Computed values

Compound & Symmetry & System & Method & Remark & Result \\
\hline
perovskite MgKF$_{3}$ & Pm-3m, no. 221 & F-site vacancy & r2SCAN with HSE06 band edges & - & zero phonon line (hole capture at charge 0) 6.97 eV; relaxation energy (hole capture at charge 0) 1.80 eV; mean phonon energy (hole capture at charge 0) 48 meV; lower bound on the Huang Rhys factor (hole capture at charge 0) 37.4; classical barrier to nonradiative capture (hole capture at charge 0) 3.73 eV; emission peak if radiative (hole capture at charge 0) 5.17 eV \\
V$_{2}$Se$_{9}$ & C2/c, no. 15 & - & r2SCAN+rVV10 & - & magnetic moment 0.00 μB/atom \\
CaF2 & Fm-3m & La on Ca's site next to La on Ca's site & r²SCAN & the host may rearrange around La_Ca–La_Ca(-2); the host may rearrange around La_Ca(-1) & binding energy (positive if they attract) (La_Ca(-1) + La_Ca(-1) → La_Ca–La_Ca(-2)) 0.70 eV \\
tetragonal NbYO$_{4}$(001) & - & terminated by 2 O over YNb, from the bulk band edges & HSE & - & ionization potential 8.47 eV \\
ZnO$_{0.933}$S$_{0.067}$ & P6$_{3}$mc, no. 186 & disordered solid solution & HSE & - & theoretical band gap 2.18 eV \\
HgZnSe (Hg fraction 0.371) & F-43m, no. 216 & disordered solid solution & r2SCAN+rVV10 & - & formation energy -0.59 eV/atom \\
rutile TiO$_{2}$ & P4$_{2}$/mnm, no. 136 & F at the O position & HSE & further charges may be stable & emission width at 300 K (hole capture at charge 0) 0.68 eV \\
Cu$_{2}$B$_{2}$SeS$_{3}$(30-1) & C2, no. 5 & terminated by S over Cu & r²SCAN & - & filled surface states above valence top 0.20 eV; empty surface states below conduction bottom 0.64 eV; tensile surface stress averaged over directions 0.3 N/m \\
Cd$_{3}$MgSe$_{4}$(100) & P-43m, no. 215 & terminated by half a layer of Cd over 2 Se & r2SCAN+rVV10 & - & surface energy 0.60 J/m2 \\
MgHg2S3 & Imm2 & Hg on Mg's site, in the growth that favours it most & r2SCAN+rVV10 with HSE06 band edges & further charges may be stable & formation energy with Fermi level in mid gap 0.01 eV \\
FeSc$_{2}$Si$_{2}$(010) & C2/m, no. 12 & terminated by FeSc2Si2 over FeSc2Si2 & r²SCAN & - & outer atoms move out from slab middle (Fe) 0.00 Å \\
α-quartz GeO$_{2}$ & - & vacancy-H pair (V$_{\mathrm{O}}$–H$_{\mathrm{i}}$) & HSE & v_O–H_i(+3) may not be converged; shallow levels aren't counted & highest stable charge 3 e \\